DFT results

CrZnTe2 (R-3m) was studied in MACE-MPA-0 (machine-learned potential) (remark: not the ground state), where its ΔEf equals -0.12 eV/atom.